First-principles data

r2SCAN meta-GGA gives Fe3NTa3 (#227) a total magnetic moment per atom of 1.00 μB/atom.
r2SCAN meta-GGA predicts that Ag3Al4 (#166) has a L* of 91, a CIELAB a* of 0.00, a CIELAB b* (+ yellow, − blue) of -1 and a metric chroma C*_ab of 1.
HSE06 hybrid DFT gives BiK5O5 (#5) a computed energy gap of 2.48 eV.
r²SCAN+rVV10 predicts that TeO2 (Pmc21) has a crystallographic density D_x of 5.87 g/cm^3. Experiment gives TeO2 (paratellurite, P41212) a density of 6 g/cm³ (293 K).
r²SCAN+U+rVV10 predicts that Br8H2MoTl (#2) has an absolute local spin moment on Tl including SOC of 0.20 Bohr magnetons, an absolute local spin moment on Mo including SOC of 1.56 Bohr magnetons and a spin contribution to the total magnetic moment with SOC of 1.01 μB per formula unit.
r²SCAN+rVV10 predicts that Cl6HfSr (#148) has an ab-plane hole mass of 8.5 m0 and an effective hole mass along the crystallographic c axis of 5.4 m0.
r2SCAN meta-GGA predicts that AuGeP3Si (#8) has a P 3p orbital occupancy per atom of 3.7 and a P 3p-band center vs. E_F (occupied states) of -4.93 eV.
r²SCAN+U predicts that ilmenite CoMnO3 has a stiffness coefficient c11 of 352 GPa, a stiffness coefficient c12 of 138 GPa, a stiffness coefficient c13 of 124 GPa, a stiffness coefficient c33 of 282 GPa, a stiffness coefficient c44 of 67.8 GPa and a stiffness coefficient c14 of 6.0 GPa.
r2SCAN meta-GGA gives La2RhSn2 (#12) an imaginary part of the interband dielectric function at 3 eV of 12 and an imaginary part of the interband dielectric function at 5 eV of 8.2.
HSE06 hybrid DFT gives C2H6N4S2 (dithiobiurea) (#15) a computed smallest direct band-gap energy E_g,dir of 4.83 eV and a computed energy gap including spin-orbit interaction of 4.68 eV.
r2SCAN meta-GGA predicts that Ca2MgPt3 (#166) has a L* of 76, a CIELAB a* of 6, a CIELAB b* (+ yellow, − blue) of 5 and a metric chroma C*_ab of 8.
r²SCAN+U gives Cl6KPbPu (#102) an absolute local spin moment on Pu including SOC of 4.56 Bohr magnetons and a spin contribution to the total magnetic moment with SOC of 4.85 μB per formula unit.
r2SCAN meta-GGA gives beta-PdZn (#123) an average Bader volume per Pd atom of 16.6 Å3 and an average Bader volume per Zn atom of 11.2 Å3.
r2SCAN meta-GGA predicts that As2FeTi6 (#189) has a product of resistivity and electron mean free path along the least favourable axis of 65.4 ×10⁻¹⁶ Ω m².
r²SCAN+rVV10 predicts that AsCsMgS3 (#11) has an electron effective mass along b of 0.17 m0 and a conduction-band effective mass along a of 5.6 m0.
r²SCAN+rVV10 shifted to the HSE06 gap gives C4H6O4 (#14) a lowest photon energy with direct absorption coefficient α_dir ≥ 1 μm⁻¹ of 7.14 eV, a computed onset–gap separation (E_onset − E_gap) of 0.10 eV, a lowest photon energy with direct absorption coefficient α_dir ≥ 10 μm⁻¹ of 8.16 eV, an absorption coefficient at 589 nm from direct transitions of 0.00 per μm and an ideal solar cell efficiency for a 0.5 μm thick absorber with direct absorption only of 0.0 %.
r2SCAN meta-GGA gives IrRh9Zn2 (#123) a reflectance at a wavelength of 450 nm of 71 %, a reflectance at a wavelength of 550 nm of 76 %, a reflectance at a wavelength of 633 nm of 78 % and a reflectance at a wavelength of 650 nm of 79 %.
r²SCAN+rVV10 predicts that CsErGeTe3 (#11) has an electron effective mass along b of 0.13 m0, an effective mass of electrons at an angle of 6° to the normal of the (100) plane of 1.8 m0 and an electron effective mass at 6° from the c axis of 6.0 m0.
HSE06 hybrid DFT gives Ba3As2S7 (C2/c) a computed energy gap of 2.99 eV.
r2SCAN meta-GGA predicts that KNi2S2 (#139) has a bulk modulus of 49 GPa.
r2SCAN meta-GGA gives Au3C3Nb2Zr4 (#15) a product of resistivity and electron mean free path along the least favourable axis of 44.1 ×10⁻¹⁶ Ω m².
r2SCAN meta-GGA gives BaKO4Os (#107) a separation of the two highest valence bands in the VBM spin channel of 0.00 eV.
r2SCAN meta-GGA gives PtRh2Sb (#71) a density of states at the Fermi energy including spin-orbit interaction of 1.10 per eV per atom.
r2SCAN meta-GGA gives LaNi3Ga2 (P6/mmm) an electric field gradient (EFG) V_zz at lanthanum nuclei of 8.40 ×10²¹ V/m², an EFG asymmetry parameter η at the La site of 0.00, an absolute value of the nuclear quadrupole coupling constant of lanthanum of 41.9 MHz, a highest La NQR frequency of 8.97 MHz, an electric field gradient (EFG) V_zz at nickel nuclei of -1.07 ×10²¹ V/m² and an EFG asymmetry parameter η at the Ni site of 0.23.
r2SCAN meta-GGA predicts that Mo5SbTa6 (#71) has a density of states at the Fermi energy including spin-orbit interaction of 0.44 per eV per atom.
r2SCAN meta-GGA predicts that CaPt2Sc2 (#139) has a spectral position of the reflectivity minimum of 400 nm and a reflectance R(λ_dip) of 29 %.
r2SCAN meta-GGA gives ZnZr4S8 (R-3m) an unscreened plasma energy of the conduction electrons of 2.60 eV, an unscreened plasma energy (minimum over polarisation directions) of 1.98 eV, a lowest volume plasmon energy E_p of 19.48 eV, a solar absorptivity of the opaque material of 70 %, a daylight transmittance of a 10 nm film of 62 % and a hyperbolic bandwidth of 0.00 eV.
r2SCAN meta-GGA predicts that CrMgPd6 (#123) has a max. atomic-sphere spin moment m_s of 3.36 Bohr magnetons.
r²SCAN+rVV10 predicts that CH4LaNaO7P2 (#14) has an electron effective mass at 5° from the a axis of 23 m0.
r2SCAN meta-GGA predicts that Al3C3Cr4Ta2 (#15) has an E_form of -0.31 eV/atom.
r²SCAN+rVV10 predicts that Br8CsLiTl2 (#155) has an ab-plane hole mass of 1.8 m0 and an effective hole mass along the crystallographic c axis of 4.8 m0.
r2SCAN meta-GGA gives AuPdPt3 (#12) a mean imaginary dielectric constant ε₂ due to interband transitions at wavelengths of 800 to 2500 nm of 82.